{"formula": "SrLaAgSSe2", "sg": "Cmcm, orthorhombic", "case": "As replacing Se, substitution level 1/12", "xc": "AM05", "remark": "doubtful", "net spin moment of the cell [μB]": 0.325, "largest spin moment on one atom [μB]": 0.168}
{"formula": "Ba3Cr2S6", "sg": "R-3c, rhombohedral", "case": "Cs replacing Ba, substitution level 1/12", "xc": "AM05", "remark": "not the ground state", "net spin moment of the cell [μB]": 23, "largest spin moment on one atom [μB]": 2.919}
{"formula": "cubic BaF2", "sg": "Fm-3m", "case": "neutral H interstitial, 24-atom cell", "xc": "r2SCAN+D4", "net spin moment of the cell [μB]": 1, "largest spin moment on one atom [μB]": 0.835}
{"formula": "CsK2Br3", "sg": "Immm, orthorhombic", "case": "neutral Br vacancy defect (site 2 of 2), 30 atoms per supercell", "xc": "r2SCAN+D4", "net spin moment of the cell [μB]": 1, "largest spin moment on one atom [μB]": 0.024}